Calculated properties

Formula	Space group	Theory	Remark	Calculated Eg [eV]	lab value
cubic dysprosium oxide (Dy2O3)	Ia-3	PBE0	4f levels left out	6.20	band gap 4.8 eV
antiperovskite Mn3PtN	Pm-3m	r2SCAN meta-GGA	-	0.00	-
monoclinic gold tin arsenide (Au3SnAs7)	P2_1/m	HSE06 hybrid DFT	-	0.00	-
matlockite-type BaIF	-	HSE06 hybrid DFT	-	5.05	-